Calculated properties

r2SCAN meta-GGA run on CrMnRhZn (F4̄3m, cubic) finished: Bader partial charge averaged over Cr sites = 0.58 e, Bader partial charge averaged over Mn sites = 0.46 e, Bader partial charge averaged over Rh sites = -1.08 e, Bader partial charge averaged over Zn sites = 0.03 e
r2SCAN meta-GGA run on CrRu₆Al₅ (Cmmm, orthorhombic) finished: Bader partial charge averaged over Cr sites = 0.90 e, Bader partial charge averaged over Ru sites = -1.88 e, Bader partial charge averaged over Al sites = 2.07 e
r2SCAN meta-GGA run on BaSrGe3 (Cmmm) finished: Bader partial charge averaged over Ba sites = 1.25 e, Bader partial charge averaged over Sr sites = 1.42 e, Bader partial charge averaged over Ge sites = -0.89 e
r2SCAN meta-GGA run on Al₅Ge (Cmmm, orthorhombic) finished: Bader partial charge averaged over Al sites = 0.25 e, Bader partial charge averaged over Ge sites = -1.25 e
r2SCAN meta-GGA run on Ca₆Al₂N (I4/mmm, tetragonal) finished: Bader partial charge averaged over Ca sites = 1.24 e, Bader partial charge averaged over Al sites = -2.45 e, Bader partial charge averaged over N sites = -2.05 e
r2SCAN meta-GGA run on Nd₂Mn₃Cu₉P₇ (P6̄, hexagonal) finished: Bader partial charge averaged over Nd sites = 1.62 e, Bader partial charge averaged over Mn sites = 0.99 e, Bader partial charge averaged over Cu sites = 0.18 e, Bader partial charge averaged over P sites = -1.12 e
r2SCAN meta-GGA run on Cr₂IrB₂ (Cmcm, orthorhombic) finished: Bader partial charge averaged over Cr sites = 0.97 e, Bader partial charge averaged over Ir sites = -0.90 e, Bader partial charge averaged over B sites = -0.52 e
r2SCAN+U run on NaSrFeF6 (P212121) finished: Bader partial charge averaged over Na sites = 0.91 e, Bader partial charge averaged over Sr sites = 1.75 e, Bader partial charge averaged over Fe sites = 2.13 e, Bader partial charge averaged over F sites = -0.80 e
r2SCAN meta-GGA run on Hf₃FeRu₂ (P4/mmm, tetragonal) finished: Bader partial charge averaged over Hf sites = 1.47 e, Bader partial charge averaged over Fe sites = -1.23 e, Bader partial charge averaged over Ru sites = -1.60 e
r2SCAN meta-GGA run on V₃PtC (Pm3̄m, cubic) finished: Bader partial charge averaged over V sites = 1.29 e, Bader partial charge averaged over Pt sites = -1.87 e, Bader partial charge averaged over C sites = -1.99 e
r2SCAN meta-GGA run on LiErW2O8 (P2/c) finished: Bader partial charge averaged over Li sites = 0.92 e, Bader partial charge averaged over Er sites = 2.30 e, Bader partial charge averaged over W sites = 3.10 e, Bader partial charge averaged over O sites = -1.18 e
r2SCAN meta-GGA run on TiMnCo2Rh2Al2 (P-4m2) finished: Bader partial charge averaged over Ti sites = 1.46 e, Bader partial charge averaged over Mn sites = 0.67 e, Bader partial charge averaged over Co sites = -0.82 e, Bader partial charge averaged over Rh sites = -2.08 e, Bader partial charge averaged over Al sites = 1.84 e
r2SCAN+rVV10 run on Rb₃K₂AuBi₂ (R3̄m, rhombohedral) finished: Bader partial charge averaged over Rb sites = 0.71 e, Bader partial charge averaged over K sites = 0.71 e, Bader partial charge averaged over Au sites = -0.85 e, Bader partial charge averaged over Bi sites = -1.35 e
r2SCAN+rVV10 run on C10H12N2OS2 (P-1) finished: Bader partial charge averaged over C sites = 0.15 e, Bader partial charge averaged over H sites = 0.09 e, Bader partial charge averaged over O sites = -1.16 e, Bader partial charge averaged over N sites = -0.83 e, Bader partial charge averaged over S sites = 0.10 e
r2SCAN+U run on SrFe(PO₄)F₂ (P2₁/c, monoclinic) finished: Bader partial charge averaged over Sr sites = 1.74 e, Bader partial charge averaged over Fe sites = 2.08 e, Bader partial charge averaged over P sites = 3.87 e, Bader partial charge averaged over O sites = -1.53 e, Bader partial charge averaged over F sites = -0.79 e
r2SCAN meta-GGA run on MnTiS3 (R-3) finished: Bader partial charge averaged over Mn sites = 1.31 e, Bader partial charge averaged over Ti sites = 1.86 e, Bader partial charge averaged over S sites = -1.06 e